Calculated properties

DFT (LDA) run on Cu2Ag4ZnO8 (I4/mmm) (remark: doubtful: it includes the strain energy of another functional's geometry) finished: formation energy referenced to the Fm-3m phases of Cu6ZnO8 and Ag6ZnO8 = 0.092 meV atom⁻¹
DFT-r2SCAN run on Cu5AgZnO8 (Immm) (remark: doubtful: the cell and its end members may not have kept one structure) finished: formation energy referenced to the Fm-3m phases of Cu6ZnO8 and Ag6ZnO8 = 2.476 meV atom⁻¹